Computed values

Within r2SCAN+D3(BJ)-ATM, tetragonal La3O4Br (P4/mmm) is found to have a calculated electronic band gap of 3.29 eV.